Simulation summary

Gd:ZrO2 in the antipolar Pbca phase, 12.5 cation% Gd, with compensating V_O on 3.12% of O sites, in-plane lattice fixed to the polar phase's (001) plane at -2% biaxial strain, most stable orientation of this phase, one Zr28Gd4O62 special quasirandom structure by DFT (LDA) (remark: not checked against measurements) => shortest edge of the pseudocubic cell 4.963 Å, middle edge of the pseudocubic cell 5.124 Å, longest edge of the pseudocubic cell 5.255 Å
antipolar orthorhombic (Pbca) ZrO2 with Y on 12.5% of the cation sites and compensating vacancies on 3.12% of the O sites, clamped to the polar phase's (111) plane at -2% biaxial strain, in its own lowest orientation, one quasi-random Zr28Y4O62 cell by DFT-PBEsol (remark: not checked against measurements) => shortest edge of the pseudocubic cell 5.072 Å, middle edge of the pseudocubic cell 5.106 Å, longest edge of the pseudocubic cell 5.190 Å
dual cation-doped m-HfO2 (P21/c) with La on 12.5% and Si on 6.25% of cation sites and charge-compensating vacancies on 3.12% of O sites, fully relaxed Hf26La4Si2O62 supercell, one special quasi-random structure by DFT-r2SCAN (remark: not checked against measurements; a more distorted form of the stress-free monoclinic phase is lower) => shortest edge of the pseudocubic cell 5.190 Å, middle edge of the pseudocubic cell 5.206 Å, longest edge of the pseudocubic cell 5.384 Å
polar Pca2₁ phase of HfO2 with 6.25 cat.% La and compensating vacancies on 1.56% of O sites, in-plane lattice fixed to the polar phase's (111) plane at +2% biaxial strain, most stable orientation of this phase, one Hf30La2O63 special quasirandom structure by DFT-r2SCAN (remark: not checked against measurements) => shortest edge of the pseudocubic cell 5.102 Å, middle edge of the pseudocubic cell 5.137 Å, longest edge of the pseudocubic cell 5.328 Å
Al-doped monoclinic Hf0.25Zr0.75O2 (P21/c) with Al on 12.5% of cation sites and charge-compensating vacancies on 3.12% of O sites, fully relaxed Zr21Hf7Al4O62 supercell, one special quasi-random structure by DFT-r2SCAN (remark: not checked against measurements) => shortest edge of the pseudocubic cell 5.066 Å, middle edge of the pseudocubic cell 5.181 Å, longest edge of the pseudocubic cell 5.249 Å
Ba-doped monoclinic HfO2 (P21/c) with Ba on 6.25% of cation sites and charge-compensating vacancies on 3.12% of O sites, in-plane lattice fixed to the polar phase's (111) plane at 0% biaxial strain, most stable orientation of this phase, one Hf30Ba2O62 special quasirandom structure by DFT-PBEsol (remark: not checked against measurements; the monoclinic phase is strongly distorted) => shortest edge of the pseudocubic cell 5.078 Å, middle edge of the pseudocubic cell 5.182 Å, longest edge of the pseudocubic cell 5.394 Å
Ca,W co-doped antipolar orthorhombic Pbca ZrO2 with 3.12% Ca and 3.12% W on the cation sites, fully relaxed Zr30CaWO64 supercell, one special quasi-random structure by DFT-PBEsol (remark: not checked against measurements) => shortest edge of the pseudocubic cell 5.025 Å, middle edge of the pseudocubic cell 5.076 Å, longest edge of the pseudocubic cell 5.247 Å
Ca-doped tetragonal (P42/nmc) ZrO2 with Ca on 6.25% of cation sites and compensating vacancies on 3.12% of O sites, in-plane lattice fixed to the polar phase's (001) plane at 0% biaxial strain, most stable orientation of this phase, one Zr30Ca2O62 special quasirandom structure by r²SCAN+rVV10 (remark: not checked against measurements; the tetragonal cell is distorted, and is tetragonal only on average) => shortest edge of the pseudocubic cell 5.091 Å, middle edge of the pseudocubic cell 5.137 Å, longest edge of the pseudocubic cell 5.221 Å
polar Pca2₁ phase of Hf0.5Zr0.5O2 with 6.25 cat.% Sr and compensating vacancies on 3.12% of O sites, in-plane lattice fixed to the polar phase's (111) plane at -2% biaxial strain, most stable orientation of this phase, one Hf15Zr15Sr2O62 special quasirandom structure by DFT (LDA) (remark: not checked against measurements) => shortest edge of the pseudocubic cell 4.984 Å, middle edge of the pseudocubic cell 5.044 Å, longest edge of the pseudocubic cell 5.176 Å
antipolar orthorhombic (Pbca) Hf0.5Zr0.5O2 with La on 12.5% of the cation sites and compensating vacancies on 3.12% of the O sites, clamped to the polar phase's (001) plane at 0% biaxial strain, in its own lowest orientation, one quasi-random Hf14Zr14La4O62 cell by r²SCAN+rVV10 (remark: not checked against measurements) => shortest edge of the pseudocubic cell 5.112 Å, middle edge of the pseudocubic cell 5.150 Å, longest edge of the pseudocubic cell 5.287 Å
HfO2 (polar orthorhombic, No. 29) doped with Y and Nb on 6.25% and 6.25% of the cation sites respectively, in-plane lattice fixed to the polar phase's (001) plane at 0% biaxial strain, most stable orientation of this phase, one Hf28Y2Nb2O64 special quasirandom structure by DFT-r2SCAN (remark: not checked against measurements) => shortest edge of the pseudocubic cell 5.043 Å, middle edge of the pseudocubic cell 5.072 Å, longest edge of the pseudocubic cell 5.257 Å
antipolar orthorhombic (Pbca) HfO2 with La on 12.5% of the cation sites and compensating vacancies on 3.12% of the O sites, clamped to the polar phase's (111) plane at 0% biaxial strain, in its own lowest orientation, one quasi-random Hf28La4O62 cell by DFT-r2SCAN (remark: not checked against measurements) => shortest edge of the pseudocubic cell 5.075 Å, middle edge of the pseudocubic cell 5.170 Å, longest edge of the pseudocubic cell 5.289 Å
tetragonal polymorph of Hf0.75Zr0.25O2 (P42/nmc) with silicon replacing 6.25% of the host cations, fully relaxed Hf23Zr7Si2O64 supercell, one special quasi-random structure by DFT-HSE06 (remark: not checked against measurements; the tetragonal cell is distorted, and is tetragonal only on average) => shortest edge of the pseudocubic cell 5.043 Å, middle edge of the pseudocubic cell 5.058 Å, longest edge of the pseudocubic cell 5.206 Å
Gd:HfO2 in the antipolar Pbca phase, 12.5 cation% Gd, with compensating V_O on 3.12% of O sites, in-plane lattice fixed to the polar phase's (001) plane at -2% biaxial strain, most stable orientation of this phase, one Hf28Gd4O62 special quasirandom structure by DFT-PBEsol (remark: not checked against measurements) => shortest edge of the pseudocubic cell 4.962 Å, middle edge of the pseudocubic cell 5.145 Å, longest edge of the pseudocubic cell 5.276 Å
cation-anion co-doped Hf0.5Zr0.5O2 (Y on 3.12% of metal sites, F on 1.56% of anion sites) in the antipolar orthorhombic Pbca phase, fully relaxed Zr16Hf15YO63F supercell, one special quasi-random structure by r²SCAN+rVV10 (remark: not checked against measurements) => shortest edge of the pseudocubic cell 5.023 Å, middle edge of the pseudocubic cell 5.079 Å, longest edge of the pseudocubic cell 5.247 Å
Hf0.5Zr0.5O2:Ti (12.5 cat%) in the monoclinic P21/c phase, in-plane lattice fixed to the polar phase's (111) plane at -2% biaxial strain, most stable orientation of this phase, one Hf14Zr14Ti4O64 special quasirandom structure by r²SCAN+rVV10 (remark: not checked against measurements; the monoclinic phase is strongly distorted) => shortest edge of the pseudocubic cell 5.014 Å, middle edge of the pseudocubic cell 5.118 Å, longest edge of the pseudocubic cell 5.330 Å
ZrO2 with the monoclinic P21/c structure and dual cation substitution by Zn (6.25%) and Mo (6.25%), fully relaxed Zr28Zn2Mo2O64 supercell, one special quasi-random structure by DFT-r2SCAN (remark: not checked against measurements) => shortest edge of the pseudocubic cell 5.134 Å, middle edge of the pseudocubic cell 5.200 Å, longest edge of the pseudocubic cell 5.321 Å
antipolar orthorhombic (Pbca) HfO2 doped with 6.25 cat.% Sn, in-plane lattice fixed to the polar phase's (001) plane at 0% biaxial strain, most stable orientation of this phase, one Hf30Sn2O64 special quasirandom structure by DFT-r2SCAN (remark: not checked against measurements) => shortest edge of the pseudocubic cell 5.006 Å, middle edge of the pseudocubic cell 5.027 Å, longest edge of the pseudocubic cell 5.255 Å
nonpolar orthorhombic Pbcn polymorph of Hf0.5Zr0.5O2 at cation fractions of 12.5% Sc and 6.25% Mo, fully relaxed Hf13Zr13Sc4Mo2O64 supercell, one special quasi-random structure by r²SCAN+rVV10 (remark: not checked against measurements) => shortest edge of the pseudocubic cell 4.926 Å, middle edge of the pseudocubic cell 5.188 Å, longest edge of the pseudocubic cell 5.690 Å
tetragonal polymorph of ZrO2 (P42/nmc) with 6.25% of its cation sites taken by Ca and 6.25% by Mo, fully relaxed Zr28Ca2Mo2O64 supercell, one special quasi-random structure by DFT-r2SCAN (remark: not checked against measurements) => shortest edge of the pseudocubic cell 5.108 Å, middle edge of the pseudocubic cell 5.139 Å, longest edge of the pseudocubic cell 5.221 Å
Be-doped monoclinic HfO2 (P21/c) with Be on 3.12% of cation sites and charge-compensating vacancies on 1.56% of O sites, in-plane lattice fixed to the polar phase's (111) plane at -2% biaxial strain, most stable orientation of this phase, one Hf31BeO63 special quasirandom structure by DFT-r2SCAN (remark: not checked against measurements; the monoclinic phase is strongly distorted) => shortest edge of the pseudocubic cell 5.055 Å, middle edge of the pseudocubic cell 5.135 Å, longest edge of the pseudocubic cell 5.320 Å
antipolar orthorhombic (Pbca) HfO2 with Ti on 6.25% of the cation sites, clamped to the polar phase's (001) plane at +1% biaxial strain, in its own lowest orientation, one quasi-random Hf30Ti2O64 cell by DFT-PBEsol (remark: not checked against measurements) => shortest edge of the pseudocubic cell 4.936 Å, middle edge of the pseudocubic cell 5.049 Å, longest edge of the pseudocubic cell 5.271 Å
cation-anion co-doped HfO2 (La on 6.25% of metal sites, H on 3.12% of anion sites) in the antipolar orthorhombic Pbca phase, fully relaxed Hf30La2O62H2 supercell, one special quasi-random structure by DFT (LDA) (remark: not checked against measurements) => shortest edge of the pseudocubic cell 4.981 Å, middle edge of the pseudocubic cell 5.037 Å, longest edge of the pseudocubic cell 5.197 Å
polar Pca2₁ phase of ZrO2 with 3.12 cat.% Zn and compensating vacancies on 1.56% of O sites, in-plane lattice fixed to the polar phase's (111) plane at +2% biaxial strain, most stable orientation of this phase, one Zr31ZnO63 special quasirandom structure by DFT-PBEsol (remark: not checked against measurements) => shortest edge of the pseudocubic cell 5.090 Å, middle edge of the pseudocubic cell 5.109 Å, longest edge of the pseudocubic cell 5.304 Å
polar orthorhombic (Pca21) HfO2 with N on 3.12% of the anion sites and compensating vacancies on 1.56% of the O sites, clamped to the polar phase's (111) plane at -2% biaxial strain, in its own lowest orientation, Hf32O61N2 cell by r²SCAN+rVV10 (remark: not checked against measurements) => shortest edge of the pseudocubic cell 4.996 Å, middle edge of the pseudocubic cell 5.023 Å, longest edge of the pseudocubic cell 5.191 Å
K:Hf0.5Zr0.5O2 in the antipolar Pbca phase, 6.25 cation% K, with compensating V_O on 4.69% of O sites, fully relaxed Hf15Zr15K2O61 supercell, one special quasi-random structure by DFT-r2SCAN (remark: not checked against measurements) => shortest edge of the pseudocubic cell 5.019 Å, middle edge of the pseudocubic cell 5.145 Å, longest edge of the pseudocubic cell 5.268 Å
polar Pca2₁ phase of ZrO2 with 6.25 cat.% Ga and compensating vacancies on 1.56% of O sites, in-plane lattice fixed to the polar phase's (001) plane at -3% biaxial strain, most stable orientation of this phase, one Zr30Ga2O63 special quasirandom structure by DFT-r2SCAN (remark: not checked against measurements) => shortest edge of the pseudocubic cell 4.910 Å, middle edge of the pseudocubic cell 5.122 Å, longest edge of the pseudocubic cell 5.336 Å
tetragonal HfO2 in P42/nmc with Al at 6.25% and Gd at 6.25% of the cation sites and O vacancies at 3.12% of the O sites for charge neutrality, fully relaxed Hf28Al2Gd2O62 supercell, one special quasi-random structure by r²SCAN+rVV10 (remark: not checked against measurements; the tetragonal cell is distorted, and is tetragonal only on average) => shortest edge of the pseudocubic cell 5.080 Å, middle edge of the pseudocubic cell 5.083 Å, longest edge of the pseudocubic cell 5.141 Å
Na:HfO2 in the antipolar Pbca phase, 6.25 cation% Na, with compensating V_O on 4.69% of O sites, fully relaxed Hf30Na2O61 supercell, one special quasi-random structure by DFT (LDA) (remark: not checked against measurements) => shortest edge of the pseudocubic cell 4.945 Å, middle edge of the pseudocubic cell 5.050 Å, longest edge of the pseudocubic cell 5.168 Å
tetragonal (P42/nmc) phase of Hf0.5Zr0.5O2 with cation-site La on 3.12% of cation sites and anion-site H on 1.56% of anion sites, fully relaxed Zr16Hf15LaO63H supercell, one special quasi-random structure by r²SCAN+rVV10 (remark: not checked against measurements) => shortest edge of the pseudocubic cell 5.084 Å, middle edge of the pseudocubic cell 5.092 Å, longest edge of the pseudocubic cell 5.202 Å
La-doped tetragonal (P42/nmc) Hf0.75Zr0.25O2 with La on 6.25% of cation sites and compensating vacancies on 1.56% of O sites, fully relaxed Hf23Zr7La2O63 supercell, one special quasi-random structure by DFT-r2SCAN (remark: not checked against measurements; the tetragonal cell is distorted, and is tetragonal only on average) => shortest edge of the pseudocubic cell 5.120 Å, middle edge of the pseudocubic cell 5.122 Å, longest edge of the pseudocubic cell 5.216 Å
cation-anion co-doped HfO2 (Gd on 6.25% of metal sites, F on 3.12% of anion sites) in the antipolar orthorhombic Pbca phase, fully relaxed Hf30Gd2O62F2 supercell, one special quasi-random structure by DFT-r2SCAN (remark: not checked against measurements) => shortest edge of the pseudocubic cell 5.031 Å, middle edge of the pseudocubic cell 5.094 Å, longest edge of the pseudocubic cell 5.252 Å